Simulation summary

Ba6IrP (P-31m) / r²SCAN+rVV10 / saturation magnetic polarisation J$_{s}$: 0.021 T / spin polarization at the Fermi level: -6 %
NiO₈RuSr₄ (Cmmm) / r²SCAN+U / saturation magnetic polarisation J$_{s}$: 0.25 T / spin polarization at the Fermi level: 100 %
Y$_{3}$ZnSn$_{3}$ (C2/m, #12) / DFT (r2SCAN) / saturation magnetic polarisation J$_{s}$: 0.031 T / spin polarization at the Fermi level: 2 %
MnNi$_{12}$Cu$_{3}$ (P4/mmm, #123) / DFT (r2SCAN) / saturation magnetic polarisation J$_{s}$: 0.73 T / spin polarization at the Fermi level: -69 %
Na$_{3}$MnAs$_{2}$ (Ibam, #72) / DFT (r2SCAN) / saturation magnetic polarisation J$_{s}$: 0.33 T / spin polarization at the Fermi level: 100 %
BiMnIn2Se6 (C2/c) / r²SCAN+rVV10 / saturation magnetic polarisation J$_{s}$: 0.17 T / spin polarization at the Fermi level: 100 %
KEuCuH$_{4}$ (P2$_{1}$/m, #11) / DFT (r2SCAN) / saturation magnetic polarisation J$_{s}$: 0.75 T
V$_{3}$MoSe$_{8}$ (Pm, #6) / r²SCAN+rVV10 / saturation magnetic polarisation J$_{s}$: 0.13 T / spin polarization at the Fermi level: -12 %